First-principles data

At the PBEsol on r2SCAN geometries level, one impact of a neutral 15 eV Ar atom on slab of Si₀.₅Ge₀.₅(100)-(2×1) with one Cl at each end of every surface dimer (impinging along the normal, 0.1 Å off the middle of the widest gap between top atoms, lateral distances 1.85 Å to Ge sitting 1.2 Å below the top and 0.23 Å to Ge sitting 2.5 Å below the top, 0 K slab, when the force on the projectile peaks) (remark: not checked against measurements; one trajectory, not a mean) shows a potential energy (relative to the slab at rest and the projectile far away) of 10.32 eV.

At the r²SCAN level, one impact of a neutral 25 eV H atom on pristine W(110) (normal incidence, impact parameter 0.87 Å to a topmost W and 0.84 Å to a second W 2.1 Å below the top, T = 0 K, at maximum force on the projectile) (remark: not checked against measurements; one trajectory, not a mean; leaves out the loss to the electrons, which may be larger) shows a potential energy (relative to the slab at rest and the projectile far away) of 20.91 eV.

At the r²SCAN level, one impact of a neutral 25 eV Ne atom on chlorine-terminated silicon (100) in the 2×1 reconstruction (one Cl at each end of every dimer) (0° incidence, line of flight 1.91 Å from Si located 1.2 Å under the top and 0.14 Å from Si located 2.5 Å under the top, surface temperature 0 K, at the frame of greatest force on the projectile) (remark: not checked against measurements; one trajectory, not a mean) shows a potential energy (relative to the slab at rest and the projectile far away) of 16.19 eV.

According to r2SCAN+rVV10 on r2SCAN geometries, one impact of a neutral 25 eV Ar atom on amorphous SiO₂ with Si-CH₃ at a density of 4.1 nm⁻² (impinging along the normal, 0.1 Å off the middle of the widest gap between top atoms, lateral distances 1.83 Å to O sitting 1.7 Å below the top and 1.53 Å to O sitting 2.5 Å below the top, 0 K slab, when the force on the projectile peaks) (remark: not checked against measurements; one trajectory, not a mean; a learned potential made the glass) has a potential energy (relative to the slab at rest and the projectile far away) of 11.62 eV.

According to PBEsol on r2SCAN geometries, one impact of a neutral 25 eV Br atom on clean β-Si₃N₄ (0001) surface after reconstruction (incidence along the surface normal, lateral distance 1.78 Å to the N atom 0.8 Å below the top and 0.46 Å to the Si atom 1.9 Å below the top, slab temperature 0 K, at peak projectile force) (remark: not checked against measurements; one trajectory, not a mean) has a potential energy (relative to the slab at rest and the projectile far away) of 9.50 eV.

According to r2SCAN+rVV10 on r2SCAN geometries, one impact of a neutral 35 eV Ar atom on pristine Mo(110) (incident perpendicular to a 0 K slab, targeted 0.1 Å from the uppermost Mo atom, undeflected path passing 0.10 Å from a top Mo atom and 1.47 Å from one 2.1 Å below the top, at the instant of peak force on the projectile) (remark: not checked against measurements; one trajectory, not a mean) has a potential energy (relative to the slab at rest and the projectile far away) of 25.73 eV.